DFT results

At the HSE03+SOC level, MoW$_2$ (space group Cmme) (in the TaW$_2$ lattice) shows a theoretical band gap of 0.0 eV.
According to MVS, Ge$_2$SSe$_3$ (space group Cm) (biaxial ε$_∥$ = -3.6%, (001) plane) has a theoretical band gap of 1.7 eV.
At the HSE06 level, MgHg$_2$ZnTe$_4$ (space group P3m1) (shear strain of +1.12% between the [11$\bar{2}$0] and [0001] directions) shows a theoretical band gap of 0.9 eV.
According to HSE06, AlScIn2N4 (space group Cmmm) has a theoretical band gap of 2.2 eV.
According to PBE0, AcBr$_2$I (space group Cmcm) has a theoretical band gap of 4.5 eV.
According to HSE06, Ba3AsBr3 (space group Pm-3m, #221) has a theoretical band gap of 1.6 eV.
At the PBEsol+DMFT level, Nb$_2$WC$_2$ (space group R3m) shows a theoretical band gap of 0.0 eV.
According to HSE06, Fe$_3$CoB$_2$ (space group Fmm2) has a theoretical band gap of 0.0 eV.